At the level of a collision-limit estimate on PBE0-D3(BJ), the gas-phase reaction Sb(CF3)3 → Sb(CF3)2 + CF3 (remark: not checked against measurements) shows a log10 of the upper-bound first-order rate constant (s⁻¹) in the high-pressure limit at 300 °C of 0.5.
According to r²SCAN, an O atom (bonded to 2 In and 2 Ga; to 1 In and 2 Ga without the defect; 3.05 Å from the defect) at an O vacancy (charge +2; the missing O was bonded to 1 In and 2 Zn; nearest metals Zn at 2.0 Å, Zn at 2.4 Å, In at 2.7 Å, Ga at 3.1 Å and Ga at 3.5 Å) in a-In–Ga–Zn–O with cation ratio In:Ga:Zn = 1:1:2 (remark: not checked against measurements; a learned potential made the glass; without the cell's charged background, about 0.2 eV higher per unit of positive charge; with the core hole its sign may differ) has an O 1s binding energy shift in the initial-state approximation, relative to the O mean in the pristine film of 0.39 eV and an initial-state contribution to the O 1s binding energy shift, referenced to the same atom with no defect present of -0.06 eV.
According to rev-vdW-DF2, the reaction Ni(CH3C(O)CHC(CH2)O)(acac)* → Ni(acac)* + CH3C(O)CHC(CH2)O* on Ni/Si-terminated NiSi(010) (axes b < a < c) (acac: acetylacetonate) (remark: the surface itself rearranges; a lower path, on which other bonds change too, may exist) has a Ni-O separation at the saddle point for the dissociating bond of 2.08 Å, a magnitude of the imaginary frequency at the transition state in the rigid-slab approximation of 95 1/cm, a net Bader charge on the adsorbate in the activated complex of -2.21 e and an E<sub>ZPE</sub>(TS) − E<sub>ZPE</sub>(IS) of -0.03 eV.
At the r²SCAN level, Cr diffusion by exchange with a vacancy in cubic purple gold (No. 225) (substitutional on the Al site, paired with V_Al) (remark: not checked against measurements; activation energies built on it missed their lab check) shows an E<sub>m</sub> (3D) of 1.08 eV and a maximum saddle-point energy of the dopant-moving jumps, with the lowest dopant–vacancy pair as zero of 1.08 eV.
According to HSE06 on r2SCAN geometries, an O atom (bonded to 2 Ga and 1 Zn; 3.02 Å from the defect) at an O vacancy holding one H (charge -1; as H on metal; the missing O was bonded to 2 Ga and 1 Zn; nearest metals Ga at 1.6 Å, Zn at 1.8 Å, Ga at 3.1 Å, Zn at 3.4 Å and Ga at 3.5 Å) in amorphous Ga-Zn oxide (Ga:Zn = 2:1) (remark: such values missed their lab check; a learned potential made the glass; metals trap two of the electrons) has a ¹⁷O quadrupolar coupling constant C_Q of 3.01 MHz.
At the r²SCAN level, vanadium replacing La in A-type lanthanum(III) oxide (total magnetization (μB): 1 for q = +3, 0 for q = +2) (remark: one charge would lose its carrier to a band; from an extrapolated curve; such values missed their lab check) shows an E(q = +3, R<sub>eq</sub> of q = +2) − E(q = +3, R<sub>eq</sub> of q = +3) of 0.72 eV and a Huang–Rhys factor S for relaxation in charge state +3 from the geometry of charge state +2 of 29.
At the r²SCAN level, an In atom (bonded to 6 O; 3.55 Å from the defect) at interstitial H (charge -1; as H on metal; nearest metals Zn at 1.6 Å, In at 1.9 Å, Ga at 3.4 Å, Zn at 3.5 Å and Zn at 3.5 Å) in amorphous In-Ga-Zn oxide (In:Ga:Zn = 2:1:2) (remark: such values missed their lab check, which had only other elements; a learned potential made the glass; usually not the lowest form at this charge) shows a ¹¹⁵In quadrupole coupling C_Q (eQV_zz/h) of -297 MHz and a quadrupolar asymmetry of 0.68.
At the transition-state theory on RPBE//r2SCAN+rVV10 level, the etch step *YF3 + *O + HF(g) + HF(g) → *YF3-F + *O-H + HF(g) (HF splitting its H-F bond over YF3 and O, with a second HF as the proton's relay) on fluorinated Ia-3 Y<sub>2</sub>O<sub>3</sub>(111) carrying 9.3 F per square nanometre (1.94 nm² surface cell) (remark: not checked against measurements; the products lie above the transition state; the surface has many forms, and lower ones may exist) shows a log10 of the rate constant in s⁻¹ for reaction from the adsorbed state at 25 °C of -8.0, a log10 of the rate constant in s⁻¹ for reaction from the adsorbed state at 250 °C of 1.1 and a log10 of the rate constant in s⁻¹ for reaction from the adsorbed state at 600 °C of 6.0.